Calculated properties

Mg2HfGeO6 (space group R3), R3 order with 54% unlike pairs | HSE06 | energy measured from that of the R3 ordering with an unlike-pair fraction of 46%: 22.80 meV/atom